Simulation summary

Q: What does HSE give for Mg3SnTe4 (I-42m) (remark: doubtful)?
A: The CBM effective mass is 0.52 m_e.